Computed values

Q: What does r2SCAN+U+rVV10 give for the triclinic Mo$_6$NaCl$_{13}$ (001) surface in P$\bar{1}$ (outermost layer Cl, subsurface Cl and Cl, from the bulk band edges)?
A: The E$_{vac}$ − E$_{CBM}$ is 3.91 eV.

Q: What does r2SCAN+rVV10 give for the tetragonal Al$_2$MnTe$_4$ (103) surface in I$\bar{4}$2m (outermost layer Te, subsurface Al, from the bulk band edges)?
A: The E$_{vac}$ − E$_{CBM}$ is 4.40 eV.

Q: What does DFT-r2SCAN give for the (110) surface of Zn2GeSiN4 in I-4 (ending in N over ZnGe, from the bulk band edges)?
A: The E$_{vac}$ − E$_{CBM}$ is 3.43 eV.

Task: estimate the r2SCAN+U result for the (10-10) surface of BiCoSeO6 in P-31c (ending in half a plane of Bi2O4 over CoSe, from the bulk band edges).
Answer: E$_{vac}$ − E$_{CBM}$ 4.44 eV

Task: estimate the r2SCAN+rVV10 result for the (10-1) surface of Sn5Se4 in P21/c (ending in Se over Sn and Sn, from the bulk band edges).
Answer: E$_{vac}$ − E$_{CBM}$ 4.99 eV

Task: estimate the DFT-HSE06 result for the tetragonal CuSrSeF (101) surface in P4/nmm (outermost layer Se, subsurface CuF, from the bulk band edges).
Answer: E$_{vac}$ − E$_{CBM}$ 2.42 eV

Q: What does DFT-HSE06 give for the rhombohedral AlGaZn$_3$Se$_6$ (11$\bar{2}$0) surface in R3 (outermost layer Se (out of Zn$_2$Se$_3$), subsurface Zn, from the bulk band edges)?
A: The E$_{vac}$ − E$_{CBM}$ is 3.76 eV.

Task: estimate the DFT-HSE06 result for the (101) surface of BiOS in I4/mmm (ending in Bi over O, from the bulk band edges).
Answer: E$_{vac}$ − E$_{CBM}$ 3.30 eV

Task: estimate the DFT-r2SCAN result for the monoclinic ZnCu$_2$SiSeS$_3$ (110) surface in Cm (outermost layer a half-occupied layer of Zn, subsurface S, from the bulk band edges).
Answer: E$_{vac}$ − E$_{CBM}$ 3.82 eV

Task: estimate the r2SCAN+rVV10 result for the orthorhombic CaRbBr$_3$ (010) surface in Pnma (outermost layer RbBr, subsurface Br, from the bulk band edges).
Answer: E$_{vac}$ − E$_{CBM}$ 0.91 eV

Task: estimate the r2SCAN+U result for the monoclinic MnCaF$_5$ (11$\bar{2}$) surface in C2/c (outermost layer F, subsurface F and F, from the bulk band edges).
Answer: E$_{vac}$ − E$_{CBM}$ 5.42 eV

Task: estimate the DFT-HSE06 result for the monoclinic V$_3$Ga$_2$MgO$_8$ (001) surface in C2/m (outermost layer Ga, subsurface 4 O, from the bulk band edges).
Answer: E$_{vac}$ − E$_{CBM}$ 3.29 eV

Task: estimate the DFT-r2SCAN result for the monoclinic IrSr$_3$O$_6$ (10$\bar{1}$) surface in P2$_1$/c (outermost layer O, subsurface O, from the bulk band edges).
Answer: E$_{vac}$ − E$_{CBM}$ 4.32 eV

Q: What does r2SCAN+rVV10 give for the orthorhombic ZnBaGeSe$_4$ (110) surface in Ama2 (outermost layer 2 Se, subsurface BaZnGe, from the bulk band edges)?
A: The E$_{vac}$ − E$_{CBM}$ is 4.25 eV.

Q: What does DFT-HSE06 give for the (110) surface of Ca3Zr2O7 in Cmcm (ending in Ca over ZrO4, from the bulk band edges)?
A: The E$_{vac}$ − E$_{CBM}$ is 0.18 eV.

Task: estimate the DFT-r2SCAN result for the orthorhombic Al$_4$La$_2$O$_9$ (010) surface in Pbam (outermost layer La, subsurface 2 O and Al, from the bulk band edges).
Answer: E$_{vac}$ − E$_{CBM}$ -0.18 eV

Q: What does DFT-r2SCAN give for the (01-12) surface of akimotoite (MgSiO3) in R-3 (ending in O over O and Mg, from the bulk band edges)?
A: The E$_{vac}$ − E$_{CBM}$ is 0.07 eV.

Task: estimate the r2SCAN+rVV10 result for the (01-11) surface of Cs2CeCl6 in P-3m1 (ending in 2 Cl over Cl, from the bulk band edges).
Answer: E$_{vac}$ − E$_{CBM}$ 5.95 eV

Q: What does r2SCAN+U give for the monoclinic CrFeY$_2$O$_6$ (010) surface in P2$_1$/c (outermost layer 2 O, subsurface Y, from the bulk band edges)?
A: The E$_{vac}$ − E$_{CBM}$ is 3.64 eV.

Task: estimate the DFT-r2SCAN result for the hexagonal InLaO$_3$ (10$\bar{1}$1) surface in P6$_3$/mmc (outermost layer a half-occupied layer of La, subsurface 2 O, from the bulk band edges).
Answer: E$_{vac}$ − E$_{CBM}$ 2.22 eV

Q: What does DFT-r2SCAN give for the tetragonal ordered Mg$_{0.25}$Zn$_{0.75}$S (110) surface in I$\bar{4}$2m (outermost layer Zn$_2$S$_2$, subsurface MgZnS$_2$, from the bulk band edges)?
A: The E$_{vac}$ − E$_{CBM}$ is 3.65 eV.

Task: estimate the r2SCAN+rVV10 result for the monoclinic SbF$_5$ (110) surface in C2/c (outermost layer F, subsurface F, F, F and F, from the bulk band edges).
Answer: E$_{vac}$ − E$_{CBM}$ 6.11 eV

Q: What does DFT-HSE06 give for the double perovskite WMnCa$_2$O$_6$ (001) surface (outermost layer O, subsurface O and MnW, from the bulk band edges)?
A: The E$_{vac}$ − E$_{CBM}$ is 2.90 eV.

Task: estimate the DFT-HSE06 result for the tetragonal Sn$_2$KCl$_5$ (001) surface in I4/mcm (outermost layer a half-occupied layer of K, subsurface 2 Cl, from the bulk band edges).
Answer: E$_{vac}$ − E$_{CBM}$ 2.00 eV

Task: estimate the DFT-r2SCAN result for the monoclinic SnSrSiS$_4$ (001) surface in P2$_1$/m (outermost layer Sn, subsurface S, from the bulk band edges).
Answer: E$_{vac}$ − E$_{CBM}$ 3.02 eV

Q: What does DFT-r2SCAN give for the monoclinic ErLaS$_3$ (001) surface in P2$_1$/m (outermost layer La, subsurface S, from the bulk band edges) (remark: 4f levels left out)?
A: The E$_{vac}$ − E$_{CBM}$ is 3.66 eV.

Q: What does r2SCAN+rVV10 give for the rhombohedral InCdAsS (01$\bar{1}$8) surface in R3m (outermost layer InCdAsS, subsurface InCdAsS, from the bulk band edges)?
A: The E$_{vac}$ − E$_{CBM}$ is 4.89 eV.

Task: estimate the DFT-r2SCAN result for the orthorhombic Hf$_2$Sr$_3$O$_7$ (001) surface in Ccce (outermost layer 2 O, subsurface Sr$_3$Hf$_2$O$_3$, from the bulk band edges).
Answer: E$_{vac}$ − E$_{CBM}$ 1.25 eV

Task: estimate the r2SCAN+rVV10 result for the monoclinic Sc$_3$Cu$_2$CsTe$_6$ (20$\bar{1}$) surface in C2/m (outermost layer a half-occupied layer of Cs, subsurface Te, from the bulk band edges).
Answer: E$_{vac}$ − E$_{CBM}$ 3.17 eV

Q: What does r2SCAN+rVV10 give for the orthorhombic ordered CdTe$_{0.25}$Se$_{0.75}$ (100) surface in Pmm2 (outermost layer Cd$_2$Se$_2$, subsurface Cd$_2$TeSe, from the bulk band edges)?
A: The E$_{vac}$ − E$_{CBM}$ is 4.84 eV.

Q: What does DFT-r2SCAN give for the triclinic LuNaP$_2$S$_6$ ($\bar{1}$12) surface in P$\bar{1}$ (outermost layer S (out of 3 S), subsurface S, 2 S (out of 3 S) and S, from the bulk band edges)?
A: The E$_{vac}$ − E$_{CBM}$ is 3.51 eV.

Q: What does r2SCAN+U give for the monoclinic TaFeSr$_2$O$_6$ (001) surface in P2$_1$/c (outermost layer Sr$_2$O$_2$, subsurface 2 O, from the bulk band edges)?
A: The E$_{vac}$ − E$_{CBM}$ is 1.32 eV.